Computed values

PbZnTe2 (P-4m2), on the lattice of HgZnTe2
functional: LDA
frequency of the lowest Γ-point optical mode (negative values denote imaginary frequencies): -41.17 cm⁻¹

PtPdSi2 (Pmn21)
functional: PBEsol
maximum first-shell bond length around silicon: 2.824 Å